Simulation summary

Calculations on triclinic Si<sub>3</sub>GeN<sub>4</sub>SeO [P1] ((100) in-plane biaxial strain of -0.75%) with revTPSS yield a m<sub>e</sub>* of 0.67 m_0.
With DFT-LDA, we obtain for monoclinic Na<sub>2</sub>TiO<sub>3</sub> [C2/c] a calculated E<sub>g</sub> of 3.3 eV.
When Sn (α) is measured, the band gap is 0.0 eV (300 K, direct). Calculations on simple cubic Sn with LAK yield a calculated E<sub>g</sub> of 0.0 eV.
With PET-OMat-S (machine-learned potential), we obtain for Ge2SSe [Pmc21] (remark: doubtful: it includes the strain energy of another functional's geometry) a relative energy vs. Pmn21 ordering of -0.505 meV atom⁻¹.